First-principles data

Crystal, System, Theory, Remark, Shortest adsorbate–surface C–In distance [Å], Shortest adsorbate–surface Al–O distance [Å], Maximum change in Al–C bond length upon adsorption [Å]
"AlEt3 adsorbed on fluorinated bixbyite In2O3(111), with 3.4 bridging F per nm²", "coverage 0.56 per nm², intact", r²SCAN+rVV10, "at best metastable, as a reacted form is lower in r2SCAN+rVV10", 2.37, 1.82, 0.276